Simulation summary

Within rev-vdW-DF2, NH<sub>3</sub> adsorbed on the Mo(110) surface with 2.3 preadsorbed EtCp ligands per nm² (A = 1.75 nm²) (remark: this method missed its lab check on clean surfaces) is found to have an adsorption energy E<sub>ads</sub> (negative = bound) of -0.52 eV. Within HSE06 ΔSCF on r2SCAN+rVV10 geometries, a C atom (bonded to 3 H and Al) of intact adsorbed AlMe2Cl on bare monoclinic-phase ZrO<sub>2</sub> (-111) substrate (coverage 0.75 × 10¹⁴ cm⁻²) (remark: its lab check passed, but had no case like this) is found to have a C 1s binding energy (referenced to the vacuum level of the adsorbate-free surface, calibrated to one measured line) of 288.35 eV. Within rev-vdW-DF2, the band of the O-H stretch of OH bonded to Ga (one mode per cell) at the reacting site after the step O-H* + SiMe3(NMe2) → O-SiMe3* + HNMe2 on a-InGaZnO<sub>4</sub> terminated by OH at an areal density of 6.9 nm⁻² (simulation cell of 1.2 nm²) (remark: such values missed their lab check in r2SCAN+rVV10; one small patch, and a learned potential made the glass; the product may have lower forms) is found to have a vibrational frequency in the harmonic approximation of 3665 1/cm. A C atom (in C12H33N4Zr; bonded to 2 H, N and C; C-N 1.45 Å, C-C 1.52 Å; one of 3 alike) of reacted Zr(NEtMe)4 (turned into C12H33N4Zr (with H from the slab, on O)) on β-Si<sub>3</sub>N<sub>4</sub>(0001) surface with 6.0 OH and 6.0 NH groups per nm² (coverage 0.67 × 10¹⁴ cm⁻²) was studied in r2SCAN+rVV10 (remark: the surface is metastable, as it has a lower form; other products may be lower), where its minimum C–H bond length equals 1.10 Å, its largest bond length d(C–H) equals 1.11 Å and its z coordinate relative to the highest non-hydrogen atom of the slab without adsorbate equals 3.0 Å. Within r2SCAN with HSE06 band edges, Ru on Sn's site in Zn2SnO4 (P4122) (remark: less sure for a partly filled d or f shell; a charge may not be stable; the host's gap may be too narrow) is found to have an acceptor ionization energy (-1/0) of 3.23 eV and a trap depth E<sub>c</sub> − E<sub>t</sub> (-1/0) of 0.04 eV. the gas-phase dissociation Ta(CH2SiMe3)Cl4 → TaCl4 + CH2SiMe3 was studied in B2GP-PLYP-D3(BJ)//ωB97X-D3(BJ) (remark: not checked against measurements), where its D_0 equals 2.76 eV. The Sc<sub>Si</sub>–C<sub>Si</sub> center in 4H-silicon carbide (lowest formation energy configuration for each q) was studied in HSE06 hybrid DFT (remark: not checked against measurements), where its relaxation volume in charge state -1 with the Fermi level at the valence band maximum equals -0.4 Å^3, its ΔV<sub>rel</sub> (q = -1, E<sub>F</sub> = E<sub>C</sub>) equals -0.8 Å^3, its change in formation energy per unit tensile biaxial strain in the (001) plane for charge state -1 with the Fermi level at the valence band maximum equals -22 meV/%, its strain sensitivity of the defect formation energy under [100] uniaxial tensile stress, signed minimum over orientations (q = -1, Fermi level at VBM) equals -44 meV/% and its maximum strain derivative of the defect formation energy over orientations, uniaxial tension along [100], charge state -1, Fermi level at the VBM equals 15 meV/%. Within r2SCAN meta-GGA, the Va<sub>In</sub>–P<sub>In</sub> center in zincblende indium(III) phosphide (No. 216) (charge -1, Cs symmetry, local vibrational mode: the 4th highest of 10 found about its light atoms, mostly of atoms other than the defect's P, in a phonon gap) (remark: further local modes may be missing) is found to have a proportion of the vibrational mode's kinetic energy localised on one phosphorus atom 2.28 Å from the defect's phosphorus of 0.24, a fractional contribution to the mode's kinetic energy from one P neighbor 2.29 Å from the defect P (top contributor of 2 such neighbors) of 0.20, a fraction of the mode's kinetic energy on a P atom 2.29 Å from the defect P (smaller fraction of 2 such atoms) of 0.18 and a kinetic energy fraction of the mode localized on a P atom near the defect of 0.07.